Simulation summary

Compound  Symmetry  System  Functional  Remark  Result  experiment
Ge7Si7C2  P1  Sn substituting for Si (site 2 of 7), 1 in 14  r2SCAN  -  substitution energy 0.8 eV  -
In<sub>7</sub>Sn<sub>5</sub>  Pmm2  -  PBEsol  -  density of states within about 0.4 eV of the Fermi level 0.465 states/eV per atom  -
NbWSi<sub>2</sub>C<sub>4</sub>(11-20) surface  P3m1  6.3 Å thick layer  PBEsol  -  surface energy 2.1 J/m²  -
RuZn<sub>3</sub>Cd<sub>3</sub>  C2/m  -  PBEsol  -  density of states within about 0.4 eV of the Fermi level 0.385 states/eV per atom; shear modulus (Hill average) 43.86 GPa; Young's modulus (Hill average) 115.2 GPa; highest zone-centre vibration of the computed cell 231.6 cm⁻¹; energy of mixing from RuZn6 and RuCd6 in the Fm-3m structure 67.38 meV/atom; Poisson's ratio (Hill average) 0.313  -
Ti<sub>6</sub>Pb<sub>2</sub>O  P-3m1  germanium substitutional on lead, substituted fraction x = 1/6  PBEsol  -  lattice constant a 5.889 Å; lattice constant c 4.734 Å; mean distance from the doped site to its 12 nearest neighbours 2.857 Å; change in volume per atom -2.089 %  -
Pb<sub>2</sub>SnS<sub>3</sub>(010) surface  Imm2  8.8 Å thick layer  SCAN  -  ionization potential 3.9 eV  -
Pt<sub>2</sub>Pd<sub>2</sub>Sn(100) surface  C2/m  9.4 Å thick layer  r2SCAN  -  density of states within about 0.2 eV of the Fermi level 0.657 states/eV per atom  -
pyrochlore Y<sub>2</sub>V<sub>2</sub>O<sub>7</sub>  -  palladium substitutional on vanadium, substituted fraction x = 1/8  HSE06  -  density of states within about 0.4 eV of the Fermi level 0.000 states/eV per atom; net spin moment of the cell 7 μB; largest spin moment on one atom 0.886 μB  -
La<sub>3</sub>Co<sub>2</sub>Ni<sub>4</sub>  C2/m  yttrium substitutional on lanthanum (site 2 of 2), substituted fraction x = 1/9  r2SCAN  -  substitution energy -0.3 eV  -
NpOS(100) surface  P4/nmm  9.4 Å thick layer  r2SCAN  -  ionization potential 5.0 eV  -
Cu<sub>2</sub>AsSe<sub>2</sub>S(010) surface  Cmc2<sub>1</sub>  3.7 Å thick layer  HSE06  -  theoretical band gap 0.0 eV  -
CaMgLa<sub>2</sub>(110) surface  P4mm  13.0 Å thick layer  LDA  doubtful: it includes the strain energy of another functional's geometry  surface energy 0.7 J/m²  -
WMo(111) surface  Fd-3m  7.3 Å thick layer  TM  -  work function 4.3 eV  -
SrAu<sub>3</sub>(11-20) surface  R-3m  9.3 Å thick layer  PBEsol  -  surface energy 0.9 J/m²  -
InAl<sub>4</sub>Sb<sub>5</sub>  I-4m2  neutral aluminum antisite on the antimony site (site 3 of 3), 30-atom supercell, referenced to the pure elements  r2SCAN  -  defect formation energy 2.9 eV  -
NiSn  P6/mmm  (10-11) surface, 5.2 Å film  r2SCAN  -  mean distance to the nearest neighbour 2.510 Å; distance between the film's outermost nuclei 4.913 Å; shortest distance between two atoms 2.460 Å  -
TiBi<sub>2</sub>(100) surface  Fddd  5.7 Å thick layer  r2SCAN+SOC  -  work function 4.3 eV  -
Mg2RuH4  Cmcm  Fe substituting for Ru, 1 in 8  r2SCAN  -  lattice constant a 6.934 Å; lattice constant b 8.338 Å; lattice constant c 4.772 Å; mean distance from the doped site to its 4 nearest neighbours 1.568 Å; change in volume per atom -1.190 %  -
Ag2Te2Se  C2/m  (100) surface, 13.8 Å film  HSE06  doubtful: it includes the strain energy of another functional's geometry  surface energy 0.2 J/m²  -
MgZn<sub>7</sub>O<sub>8</sub>  C2/m  neutral oxygen self-interstitial, 48-atom supercell, referenced to the pure elements  LDA  doubtful: it includes the strain energy of another functional's geometry  defect formation energy 1.0 eV  -
F8 Li2 U1  I4/mmm  -  PBEsol  -  volume 12 Å³ per atom  -
Sr<sub>4</sub>SiGeO<sub>8</sub>  F222  -  r2SCAN  -  mean electron mass 0.42 electron masses  -
TiHf<sub>2</sub>TaSe<sub>8</sub>  P2/m  tellurium substitutional on selenium (site 2 of 4), substituted fraction x = 1/16  optB88-vdW  -  density of states within about 0.4 eV of the Fermi level 0.371 states/eV per atom  -
SrPdF<sub>6</sub>(11-20) surface  R-3m  3.6 Å thick layer  TASK  -  theoretical smallest direct gap 2.639 eV  -
VMo  P4/nmm  (110) surface, 10.8 Å film  r2SCAN  -  density of states within about 0.2 eV of the Fermi level 0.865 states/eV per atom  -
hexagonal HfB<sub>2</sub>  -  -  LDA+SOC  -  density of states within about 0.4 eV of the Fermi level 0.094 states/eV per atom  -
BaSrO<sub>2</sub>  P-6m2  nitrogen substitutional on oxygen, substituted fraction x = 1/18  r2SCAN  -  theoretical widest gap near the Fermi level 1.364 eV; theoretical gap between filled and empty levels 1.364 eV  -
V<sub>4</sub>C<sub>2</sub>PS(11-20) surface  P-6m2  4.6 Å thick layer  HSE06  -  theoretical band gap 0.0 eV  -
Cu<sub>5</sub>Ge(100) surface  C2/m  3.8 Å thick layer  r2SCAN  doubtful  work function 4.1 eV  -
TaNb<sub>2</sub>Co<sub>9</sub>  -  thin (0001)-oriented layer, approximately 12 Å thick, indexed in the ordered unit cell, with Al on the outermost Co sites  PBEsol  -  mean distance to the nearest neighbour 2.459 Å; height between the outermost atoms 11.13 Å; distance from a replaced site to the nearest atom of the rest of the film 2.612 Å  -
rh-In<sub>2</sub>O<sub>3</sub>  -  arsenic substitutional on indium, substituted fraction x = 1/12  HSE06  -  theoretical widest gap near the Fermi level 1.530 eV; theoretical gap between filled and empty levels 1.530 eV  undoped In2O3 (corundum (α), R-3c): optical gap = 3.7 eV
AuSnBi  P3m1  -  PBEsol  -  density of states within about 0.2 eV of the Fermi level 0.474 states/eV per atom; mean Fermi velocity 10.67 10⁵ m/s  -